4H-SiC, pair made of a C interstitial and an interstitial O atom, M_tot = 1 μ_B at q = +1, M_tot = 0 μ_B at q = 0 | DD-r²SCAN (remark: such barriers missed their lab check, and real ones can be far lower) | Marcus barrier height for hole trapping at the defect with charge 0 0.63 eV
hexagonal GaN, pair made of Cd incorporated on the Ga sublattice and Cd incorporated on the Ga sublattice, M_tot = 3 μ_B at q = +1, M_tot = 2 μ_B at q = 0 | DFT-HSE06 (remark: the spin is unsure; from an extrapolated curve; such barriers missed their lab check, and real ones can be far lower) | Marcus barrier height for hole trapping at the defect with charge 0 0.05 eV
zinc-blende Si0.5Ge0.5, pair made of P incorporated on the Ge sublattice and a Ge vacancy, ordered alloy, total magnetic moment 0 μB for q = +1 and 1 μB for q = 0, metastable configuration for q = 0 | HISS (remark: the same atoms are lower as another defect; such barriers missed their lab check, and real ones can be far lower) | Marcus-theory energy barrier to electron capture, initial charge +1 1.10 eV | classical hole trapping barrier from configuration-coordinate potential energy curves, defect charge 0 before capture 0.02 eV | Marcus barrier height for hole trapping at the defect with charge 0 0.00 eV
ZB GaAs, interstitial Pt atom, M_tot = 1 μ_B at q = +1, M_tot = 0 μ_B at q = 0 | DD-r²SCAN (remark: from an extrapolated curve; such barriers missed their lab check, and real ones can be far lower) | Marcus-theory energy barrier to electron capture, initial charge +1 0.89 eV | classical hole trapping barrier from configuration-coordinate potential energy curves, defect charge 0 before capture 0.02 eV | Marcus barrier height for hole trapping at the defect with charge 0 0.00 eV